DFT (r2SCAN) gives ZrPtSn (space group F-43m) a total magnetic moment per atom of 0.00 μB per atom.

r2SCAN+rVV10 gives Cs3SbS3 (space group P213, #198) a shear modulus G of 6 GPa and a Young's modulus (Y) of 16 GPa.

optB86b-vdW gives Ge3Se4 (space group C2/m) a total magnetic moment per atom of 0.00 μB per atom.

r2SCAN+U gives Mg6ZnMnO8 (space group P4/mmm, #123) a bulk modulus B0 of 167 GPa.